r²SCAN predicts that Eu2YBe2Si4 (Cmmm, No. 65) has a calculated electronic band gap of 0.00 eV.
HSE06 predicts that LaFeH7 (R3m, No. 160) has a calculated electronic band gap of 3.37 eV.
r2SCAN+U gives Ba2NiRhO6 (R-3m) a calculated electronic band gap of 0.00 eV.
r²SCAN predicts that Co3BeAl2 (P-3m1, No. 164) has a calculated electronic band gap of 0.00 eV.
HSE06 gives AgBiF4 (P4/mmm, No. 123) a calculated electronic band gap of 3.81 eV.
HSE06 gives TlBa2O3Br (P-6m2, No. 187) a calculated electronic band gap of 2.63 eV.
HSE06 predicts that LuCmO3 (Cm, No. 8) has a calculated electronic band gap of 4.70 eV.
HSE06 gives Ag2ZnSnS4 (I-4) a calculated electronic band gap of 1.64 eV.